First-principles data

crystal & case & method & remark & Si 2p3/2 core ionization energy (relative to the vacuum level of the surface with no adsorbate, calibrated using one experimental peak) [eV] & XPS chemical shift of Si 2p3/2 from the substrate component [eV] \\
\hline
H-covered Si(100)-p(2×1) with all dimers doubly occupied (one H per dimer Si) & surface Si atom (bonded to 3 Si, and to O of the adsorbate; level with the adsorbate-free surface's top heavy atom) beside reacted HCHO (turned into CH3O (with H from the slab, on Si)), coverage 0.85 × 10¹⁴ cm⁻² & PBEsol ΔSCF on r²SCAN+rVV10 geometries & other products may be lower & 104.73 & 0.74 \\
non-crystalline SiO$_{2}$ carrying 4.1 Si-CH$_{3}$ terminations per nm² of surface & surface Si atom (bonded to 4 O, and to O of the adsorbate; 3.2 Å below the adsorbate-free surface's top heavy atom) beside intact adsorbed AlMe2(OiPr), coverage 0.69 × 10¹⁴ cm⁻² & HSE06 ΔSCF on r²SCAN+rVV10 geometries & its lab check passed, but had no case like this; one small patch, and a learned potential made the glass & 108.43 & 0.32 \\